Computed values

ordered PbSe₀.₇₅Te₀.₂₅ (P2₁/m, monoclinic) by GGA-PBEsol → volume 29 Å³/atom
Zr₃Pt₂NiGe₃ (Imm2, orthorhombic) by HSE → volume 19 Å³/atom
Ta2Pt2AlIn (P-4m2) by PET-OMat-S (machine-learned potential) → volume 20 Å³/atom
Rh₄CuNi₃Al₄ (Amm2, orthorhombic) by r²SCAN → volume 15 Å³/atom